First-principles data

Cd₃SnSe₂Te₂ in Fmm2 by DFT (LDA) => lowest optical-branch frequency at the BZ center (negative for an imaginary mode) 27.81 cm-1
Pt₂CuAl in P4mm by DFT (LDA) (remark: doubtful: it includes the strain energy of another functional's geometry) => formation energy -0.46 eV atom⁻¹
La₆Sb₃Se₂S in C2/m, -1.5% uniaxial strain along [010] by DFT (r2SCAN) => lowest optical-branch frequency at the BZ center (negative for an imaginary mode) 61.43 cm-1
RhPdZn₂ in P4/mmm by LDA (VWN)+SOC (remark: doubtful) => mean magnitude of the group velocity on the Fermi surface 7.447 10⁵ m/s
InAuZrCl6 in P3m1 by DFT (r2SCAN) => maximum zone-centre vibrational frequency of the computational cell 340.8 cm-1
TaNbMo₈ in Cmmm, -1% biaxial strain in the (001) plane by BEEF-vdW => volume 16.1 A^3/atom
Cs₃RbN₆I₂ in P4 by DFT (PBEsol) => static dielectric constant 6.9
Ba4Sc4AsP3 in I4mm by DFT (r2SCAN) => formation energy -1.11 eV atom⁻¹
Mg₂ZnO₃ in P-3m1 by HSE06+BSE => n_BSE(589 nm) 1.900
BeGaAlSe4 in I-4 by r²SCAN+D3(BJ) => lowest optical-branch frequency at the BZ center (negative for an imaginary mode) 97.83 cm-1, one-third of the trace of the high-frequency dielectric tensor 6.132, static refractive index n(0) averaged over directions 2.476
ZrTi₃S₈ in R-3m, at 1.5 GPa by hybrid DFT (HSE06) => volume 20.1 A^3/atom
Mg₂RhAl₃ in P6₃/mmc by hybrid DFT (HSE06) => electronic DOS in a window of about ±0.4 eV centered on the Fermi energy 0.314 states/eV per atom
HgZn₄SSe₄ in R3m by hybrid DFT (HSE06) => formation energy -0.75 eV atom⁻¹
Mo₆Sn₂O in Fm-3m by DFT (PBEsol) (remark: without LO-TO splitting) => highest Γ-point phonon frequency 375 cm-1
In₃GaP₂Sb₂ in C2 by DFT (PBEsol) => volume 28.1 A^3/atom
ZnGaAlS₃O in P1 by SevenNet-0 (machine-learned potential) => K0 51 GPa
Na₂ScPS₄ in P2/m by DFT (r2SCAN) => formation energy -1.25 eV atom⁻¹
CaSiPAs in I2₁2₁2₁ by optB88-vdW (remark: doubtful: it includes the strain energy of another functional's geometry) => formation energy -0.65 eV atom⁻¹
Mg₄ZnCdSe₆ in C2/m by WC (remark: doubtful) => me* 0.24 m₀
InAl₃N₄ in P3m1 by PET-OMAD-S (machine-learned potential) => volume 11.7 A^3/atom
Hf₂NbTiN₂ in Amm2 by OFR2 => electronic DOS in a window of about ±0.2 eV centered on the Fermi energy 0.423 states/eV per atom
TaMo₂Si₂C₅ in P3m1 by vdW-DF3-opt2 => formation energy 0.14 eV atom⁻¹
Ba₂CuO₃ in Immm, -0.75% biaxial strain in the (001) plane by hybrid DFT (HSE06) => calculated VBM–CBM gap 0.00 eV
FrAlTe₂ in P6₃/mmc by DFT (PBEsol) (remark: doubtful) => static dielectric constant 15.7
Al₄P₂AsSb in R3m, at 4 GPa by DFT (r2SCAN) => volumetric strain -4.695 %
rock-salt indium monophosphide in Fm-3m, -0.5% biaxial strain in the (110) plane by hybrid DFT (HSE06) => calculated VBM–CBM gap 0.00 eV [measured: unstrained InP (cubic (-43m), F-43m): band gap = 1.35 eV]
W6Al2GaC3 in Cm by optB86b-vdW (remark: doubtful: it includes the strain energy of another functional's geometry) => mixing energy relative to W₂GaC and W₂AlC in the R3m structure 2.681 meV per atom
SnGeSeTe in P2₁/m by optB88-vdW => formation energy -0.25 eV atom⁻¹
Ga₂NAs in P-4m2, +1.5% shear strain between [110] and [001] by DFT (r2SCAN) => strain energy per atom 0.864 meV per atom, shear stress 1.133 GPa
NbNi₂Ga in Fm-3m, on the lattice of VNi2Ga by WC => net magnetization 0.00 Bohr magnetons per atom
Zn₂Ni₃Si in R-3m by DFT (r2SCAN) => lowest optical-branch frequency at the BZ center (negative for an imaginary mode) 46.90 cm-1
Cs2NaAlBr6 in Fm-3m by MS0 => me* 0.38 m₀